DFT results

r2SCAN predicts that ordered BeSe0.25S0.75 (Amm2) has a maximum phonon frequency at Γ (simulation cell) of 609.0 cm⁻¹ and a ΔH_mix relative to BeS (P42/mnm) and BeSe (P42/mnm) of 11.17 meV/atom.